Calculated properties

diffusion of the pair of substitutional S and a vacancy on Ru sites along the coincidence interface of RuAl(110) with Ta-terminated WC-type TaN(0001), periodic interface cell with 6:10 surface cells, 24.7° between the lattices, TaN strain 1.6% × -0.5%; RPBE (remark: the same calculation in r2SCAN missed its lab check; an idealized interface; the defect's lowest form includes an antisite, and might come apart); segregation energy of the defect from the RuAl lattice interior (negative = trapped at the boundary) -1.01 eV
diffusion of the pair of substitutional Mn and a vacancy on Ru sites along the Σ3 (111)[1-10] symmetric tilt grain boundary in CsCl-type RuAl; RPBE (remark: not checked against measurements); segregation energy of the defect from the RuAl lattice interior (negative = trapped at the boundary) -0.72 eV
diffusion of the interstitial N along the coincidence interface of RuAl(110) with Ti-terminated TiN(111), periodic interface cell with 13:21 surface cells, 11.3° between the lattices, TiN strain 1.7% × -1.2%; PBEsol (remark: the same calculation in r2SCAN missed its lab check; an idealized interface); segregation energy of the defect from the RuAl lattice interior (negative = trapped at the boundary) -2.33 eV
diffusion of the Al vacancy along the coincidence interface of RuAl(110) with O-terminated α-quartz SiO2(0001), periodic interface cell with 10:6 surface cells, 0° between the lattices, SiO2 strain 1.1% × -1%; RPBE (remark: the same calculation in r2SCAN missed its lab check; an idealized interface; may depend on the cell's width; not relaxed in its magnetic state; the interface was relaxed in a higher electronic state); segregation energy of the defect from the RuAl lattice interior (negative = trapped at the boundary) -2.45 eV